Calculated properties

## Ag2SiTe4Zn (I-4, No. 82)
HSE results
computed E_g (direct): 1.56 eV
crystallographic density D_x: 5.65 g/cm^3
ΔE vs. competing phases: -17 meV/atom

## BPt (P-3m1, No. 164)
r²SCAN results
modulus of elasticity in shear: 69 GPa
Young's modulus (Y): 186 GPa

## Cr3Al2Ge4 (C2), (001) surface
r²SCAN results
surface energy: 1.00 J m-2

## InLi5Se4 (Pbca, No. 61), temperature: 300
Boltzmann equation in PET-MAD, on a structure that the potential relaxed and DFT didn't results
MLIP-BTE ⟨κ_lat⟩ at 300 K: 1.53 W m-1 K-1
lattice thermal conductivity along the most conductive direction at 300 K from the Boltzmann transport equation with a machine-learned potential: 1.69 W m-1 K-1
lattice thermal conductivity along the least conductive direction at 300 K (BTE, machine-learned potential): 1.32 W m-1 K-1
lattice thermal conductivity anisotropy ratio κ_max/κ_min at 300 K (BTE, machine-learned potential): 1.28
mean phonon thermal conductivity κ_ph at 300 K for isotopically pure material (Boltzmann transport, machine-learned force field): 1.54 W m-1 K-1
average phonon linewidth-to-frequency ratio at 300 K from the Boltzmann transport equation with a machine-learned interatomic potential: 3.88 %

## BeGeN2 (P-4m2, No. 115)
HSE results
E_f: -0.68 eV per atom

## NF3·HF (P-1, No. 2)
r2SCAN+rVV10 results
crystallographic density D_x: 2.09 g/cm^3
ΔE vs. competing phases: 52 meV/atom
atomization energy per atom: 2.67 eV per atom

## BaIr4Si4 (I4/m, No. 87)
BEEF-vdW results
E_f: -0.72 eV per atom

## HgSb8Zn3 (P21, No. 4), (10-2) surface
r2SCAN+rVV10 results
surface energy: 0.45 J m-2

## F6MgMnNa2 (Pna21, No. 33)
HSE06, on the structure from r2SCAN+U results
clamped-ion dielectric permittivity ε(∞): 1.98

## Ga2Ge2Ir2OsZn (Pnn2, No. 34), (013) surface
r²SCAN results
remark: may be polar
surface energy: 1.61 J m-2

## Pt3Si2 (P21/m, No. 11), (100) surface
r²SCAN results
surface energy: 1.03 J m-2

## BiCs2Rb (P63/mmc, No. 194)
r2SCAN+rVV10 results
net magnetization: 0.00 μB per atom

## FeTe2 (Pa-3, No. 205), (110) surface
r²SCAN results
work function: 4.99 eV

## Mo2CF2 (P-3m1), temperature: 300
r2SCAN+D4 results
remark: without scattering by spins
max. principal κ_L (300 K, BTE, r2SCAN): 14.52 W m-1 K-1
isotropic average of the lattice thermal conductivity tensor at 300 K without isotopic disorder (phonon Boltzmann equation, r2SCAN meta-GGA): 10.86 W m-1 K-1
r2SCAN-BTE κ_l ∥ a at 300 K: 14.52 W m-1 K-1
b-axis lattice thermal conductivity at 300 K from the Boltzmann transport equation with r2SCAN: 14.52 W m-1 K-1
lattice thermal conductivity along [001] at 300 K obtained by solving the BTE with r2SCAN force constants: 2.90 W m-1 K-1

## LaIrSi3 (I4mm)
Meep, on r2SCAN results
photomask dense-line image contrast: 94.2 %
mask-induced best-focus difference between two pitches: 7.0 nm

## AsGaGe2Si4 (R3m, No. 160)
r²SCAN results
bulk modulus B_0: 84 GPa

## AlCoCu2O4 (P-3m1, No. 164)
r²SCAN results
bulk modulus B_0: 197 GPa

## GeIr (Pnma, No. 62), gap: HSE06, wavelength: 193, period: 100, width: 30, height: 150
Meep, on r2SCAN results
extinction ratio of the wire grid at 193 nm: 27.1 dB
wire-grid polarizer transmittance at 193 nm: 32 %

## Ge19In4K4 (P-43n, No. 218)
r²SCAN results
V/N: 24.8 Å^3/atom

## B2 InPd, (111) surface
GGA-PBEsol results
surface energy: 1.10 J m-2

## AlIr2O6 (P42/mnm)
r²SCAN results
modulus of elasticity in shear: 125 GPa
Young's modulus (Y): 325 GPa

## Mg2NbO2F3 (Pmn21)
r²SCAN results
V/N: 11.6 Å^3/atom

## AuGaTe2 (I-42d, No. 122)
r2SCAN+rVV10 results
E_f: -0.22 eV per atom

## CsF7GaMn (C2, No. 5), temperature: 300
Boltzmann equation in PET-OMat, on a structure that the potential relaxed and DFT didn't results
remark: without scattering by spins
MLIP-BTE ⟨κ_lat⟩ at 300 K: 1.05 W m-1 K-1
lattice thermal conductivity along the most conductive direction at 300 K from the Boltzmann transport equation with a machine-learned potential: 1.37 W m-1 K-1
lattice thermal conductivity along the least conductive direction at 300 K (BTE, machine-learned potential): 0.51 W m-1 K-1
lattice thermal conductivity anisotropy ratio κ_max/κ_min at 300 K (BTE, machine-learned potential): 2.71
mean phonon thermal conductivity κ_ph at 300 K for isotopically pure material (Boltzmann transport, machine-learned force field): 1.05 W m-1 K-1
κ_lat (a axis, 300 K, MLIP-BTE): 1.33 W m-1 K-1